{"formula": "w-boron nitride", "sg": "#186", "case": "N-site C, on 1 of 18 sublattice sites", "xc": "r2SCAN+D3(BJ)", "calculated widest gap near the Fermi level [eV]": 5.211, "calculated gap between filled and empty levels [eV]": 0.000, "experiment": "undoped BN (phase not stated): band gap = 5.9 eV (298 K)"}
{"formula": "wurtzite indium nitride", "case": "N-site Si, biaxial ε_∥ = -1.5% on (0001), doping level 1/18", "xc": "LDA", "calculated widest gap near the Fermi level [eV]": 0.217, "calculated gap between filled and empty levels [eV]": 0.000, "experiment": "undoped InN (P63mc): band gap = 0.7 eV (300 K, direct)"}
{"formula": "Li2H2SeO5", "sg": "#4", "case": "Li-site Hg (site 1 of 2), 12.5% Hg-doped", "xc": "PBE0", "calculated widest gap near the Fermi level [eV]": 2.662, "calculated gap between filled and empty levels [eV]": 1.945, "net spin moment of the cell [μB]": 1, "largest spin moment on one atom [μB]": 0.470}
{"formula": "In2Sc5N7", "sg": "#12", "xc": "HSE06+D3(BJ)", "calculated widest gap near the Fermi level [eV]": 1.967, "calculated gap between filled and empty levels [eV]": 1.967}